With HISS, we obtain for a Si vacancy close to the SiO$_{2}$/4H-SiC interface, SiO$_{2}$ covering both polar faces of the 4H-SiC (3.8 Å into the 4H-SiC from interface 2, the C face, (000-1), of 4H-SiC against SiO2, at a site bonded to 4 C) (remark: one site in one model; the same calculation in HSE06 missed its lab check) a transition level above valence band of 4H-SiC (-1/-2) of 2.87 eV and a transition level above valence band of 4H-SiC (-2/-3) of 3.37 eV.